Calculated properties

crystal & symmetry & case & theory & result \\
\hline
TaWS$_{3}$Se & Cm, monoclinic & two-dimensional crystal, 1 layer & rVV10 & cleavage energy 0.48 J/m^2 \\
PtNiCuAl$_{3}$ & P3m1, trigonal & v$_\text{Pt}$ (q = 0), 36-atom cell & r²SCAN+SOC & near-Fermi-level density of states (DOS, window half-width ≈ 0.4 eV) 0.260 states/eV per atom \\